First-principles data

SevenNet-l3i5 (machine-learned potential) predicts that Si$_\text{C}$ (site 1 of 3) in silver carbonate in P-6 (1-in-6 replacement) has a substitutional energy of -1.88 eV.
DFT-HSE06 predicts that Sc$_\text{Ta}$ (3-fold site) in Ta$_3$AlC$_2$ MAX phase (1-in-24 replacement) (remark: doubtful) has a substitutional energy of -0.04 eV.
DFT-HSE06 gives Cu$_\text{Mg}$ in barium magnesium fluoride in Cmcm (1-in-4 replacement) a substitutional energy of 5.42 eV.
BLYP gives Au$_\text{Mg}$ in Cu1 Mg1 Zr4 in P4/mmm (1-in-4 replacement) (remark: doubtful: it includes the strain energy of another functional's geometry) a substitutional energy of -1.12 eV.
r²SCAN+SOC predicts that Au$_\text{Hg}$ in Hg3 Y1 in P6$_3$/mmc (1-in-18 replacement) (remark: doubtful: it includes the strain energy of another functional's geometry) has a substitutional energy of -0.31 eV.
MACE-MPA-0 (machine-learned potential) predicts that In$_\text{Al}$ (site 1 of 3) in Al3 Ni1 Pt2 in R3m (1-in-12 replacement) has a substitutional energy of 1.16 eV.
DFT-r2SCAN predicts that Hg$_\text{Ga}$ (site 2 of 2) in Al1 As6 Ga3 In2 in P-4m2 (1-in-6 replacement) has a substitutional energy of 1.65 eV.
DFT-PBEsol predicts that Ag$_\text{Ca}$ in calcium oxide (1-in-27 replacement) has a substitutional energy of 6.34 eV.
r²SCAN+rVV10 gives Li$_\text{Sn}$ (site 1 of 7) in Cd1 O8 Sn7 in P4mm (1-in-14 replacement) a substitutional energy of -0.99 eV.
r²SCAN+rVV10 predicts that Cd$_\text{Al}$ in cubic Laves phase ytterbium dialuminide (1-in-16 replacement) has a substitutional energy of 0.51 eV.
SevenNet-0 (machine-learned potential) predicts that Co$_\text{Pd}$ in MnP-type palladium monosilicide (1-in-16 replacement) (remark: doubtful: it relaxed to a cell whose proportions differ from the given one's by over 8%) has a substitutional energy of 0.09 eV.
DFT-HSE06 gives Pb$_\text{Al}$ (site 1 of 2) in Al2 As1 In4 P5 in Pmm2 (1-in-4 replacement) (remark: doubtful: it includes the strain energy of another functional's geometry) a substitutional energy of 2.36 eV.
DFT-HSE06 predicts that Ru substituting for Ir in Ba2Ir2BSn2 in C2/m (1 in 8) has a substitutional energy of 0.72 eV.
DFT-HSE06 predicts that Sc$_\text{Sr}$ in ordered Sr$_{0.5}$Ca$_{0.5}$ZnSn in P3m1 (1-in-4 replacement) (remark: doubtful: the cells may differ in a second way, such as a distortion that only some of them made, so their differences needn't come from the stated change) has a substitutional energy of 1.09 eV.
MS-PBEl gives N substituting for O (next to 3 Mg and 1 Zn) in MgZnO2 in Pmc21 (1 in 16) (remark: doubtful: it includes the strain energy of another functional's geometry) a substitutional energy of 5.45 eV.
r²SCAN+SOC gives Zr$_\text{Sc}$ in Ni2 P2 Sc1 in P-3m1 (1-in-6 replacement) a substitutional energy of -0.07 eV.
PET-OMat-S (machine-learned potential) gives Fe$_\text{Co}$ in Ca1 Co2 In9 in P6/mmm (1-in-6 replacement) a substitutional energy of 0.38 eV.
N12 predicts that In$_\text{Zn}$ in Cu2 Ge1 Te4 Zn1 in I-4 (1-in-4 replacement) (remark: doubtful: it includes the strain energy of another functional's geometry) has a substitutional energy of 0.51 eV.
PET-OMat-S (machine-learned potential) gives Bi$_\text{Mg}$ in Ga2 Mg1 Te4 in I-4 (1-in-5 replacement) a substitutional energy of 2.18 eV.
DFT-PBEsol predicts that Si$_\text{As}$ (site 2 of 4) in As4 In6 N1 P1 in Pm (1-in-8 replacement) has a substitutional energy of 1.37 eV.
HSE06+D3(BJ) gives Mg$_\text{In}$ in Ga1 In1 Se3 in P2$_1$/m (1-in-8 replacement) (remark: doubtful: it includes the strain energy of another functional's geometry) a substitutional energy of -0.34 eV.
r²SCAN+rVV10 predicts that Ca$_\text{Cr}$ in L12 CrPt$_3$ in Pm-3m (1-in-8 replacement) has a substitutional energy of -0.62 eV.
MACE-MPA-0 (machine-learned potential) predicts that Se substituting for Cd in chalcopyrite CdSiAs2 in I-42d (1 in 10) has a substitutional energy of 1.49 eV.
r²SCAN+D3(BJ) predicts that P$_\text{N}$ (site 1 of 4) in ordered In$_{0.25}$Al$_{0.75}$N in P2$_1$ (1-in-16 replacement) (remark: doubtful: it includes the strain energy of another functional's geometry) has a substitutional energy of 2.97 eV.
MACE-MPA-0 (machine-learned potential) gives Hg$_\text{Al}$ in Al2 Au1 Zr1 in P4/mmm (1-in-16 replacement) a substitutional energy of 0.99 eV.
DFT-PBEsol gives C$_\text{N}$ in N1 Ti1 Zr1 in Pmn2$_1$ (1-in-8 replacement) a substitutional energy of 2.18 eV.
DFT-r2SCAN predicts that Si$_\text{As}$ in chalcopyrite cadmium germanium arsenide (1-in-16 replacement) has a substitutional energy of 1.42 eV.
MS-B86bl predicts that Br substituting for Se in Y2TeSe in R3m (1 in 7) (remark: doubtful: it includes the strain energy of another functional's geometry) has a substitutional energy of 2.29 eV.
DFT-r2SCAN predicts that Ni$_\text{Cu}$ in Cu1 F2 O3 W1 in P2$_1$/m (1-in-4 replacement) has a substitutional energy of -0.80 eV.
DFT-PBEsol gives Ti$_\text{Cr}$ in Cr1 Ir3 in Pm-3m (1-in-8 replacement) a substitutional energy of -1.82 eV.
DFT-r2SCAN predicts that Hf substituting for Sc in ScTi3 in P63/mmc (1 in 6) has a substitutional energy of -0.25 eV.
r²SCAN+rVV10 predicts that Zr substituting for Sc (site 2 of 4) in YSc4InN6 in Pm (1 in 16) has a substitutional energy of 0.20 eV.